Calculated properties

crystal & space group & case & theory & result \\
\hline
ordered Ga0.5Al0.5Sb & No. 156 & - & HSE06@PBE & theoretical band gap 0.93 eV \\
Mn2NiP2O8 & No. 14 & - & r2SCAN & magnetization M 0.61 μB per atom \\
CdBeZn2Se2Te2 & No. 35 & - & SevenNet-0+D3(BJ) (machine-learned potential) & lowest optical-branch frequency at the BZ center (negative for an imaginary mode) 44.67 cm⁻¹ \\
ordered InP0.5As0.5 & No. 115 & strained +4.5% in shear between [001] and [100] & GFN1-xTB (tight binding) & lowest optical-branch frequency at the BZ center (negative for an imaginary mode) 33.36 cm⁻¹ \\